* monoclinic CdMgTe2 (space group #8): r2SCAN+rVV10 with HSE06 band edges p-type pinning energy E_pin(p) − E_VBM 0.10 eV, depth of the n-type pinning level below EC 0.05 eV
* orthorhombic K3ErSi3O10H2 (space group #62): r2SCAN with HSE06 band edges (remark: only lower bounds) p-type pinning energy E_pin(p) − E_VBM 1.56 eV, depth of the n-type pinning level below EC 2.30 eV
* HfS3 (space group Cmcm): r2SCAN+rVV10 with HSE06 band edges p-type pinning energy E_pin(p) − E_VBM -0.48 eV, depth of the n-type pinning level below EC -0.04 eV
* orthorhombic scandium sesquitelluride (space group #70): r2SCAN+rVV10 with HSE06 band edges p-type pinning energy E_pin(p) − E_VBM -0.33 eV, depth of the n-type pinning level below EC -0.63 eV
* tetragonal TiHfBa2O6 (space group #99): r2SCAN with HSE06 band edges (remark: only lower bounds) p-type pinning energy E_pin(p) − E_VBM 1.17 eV, depth of the n-type pinning level below EC -0.64 eV
* orthorhombic SnAg2SeS2 (space group #36): r2SCAN+rVV10 with HSE06 band edges p-type pinning energy E_pin(p) − E_VBM -0.09 eV
* orthorhombic calcium selenogallate (space group #70): r2SCAN with HSE06 band edges (remark: only lower bounds) p-type pinning energy E_pin(p) − E_VBM 0.04 eV, depth of the n-type pinning level below EC 0.91 eV
* tetragonal CdCuAgSiSe4 (space group #82): r2SCAN with HSE06 band edges (remark: only lower bounds) p-type pinning energy E_pin(p) − E_VBM 0.39 eV, depth of the n-type pinning level below EC 0.50 eV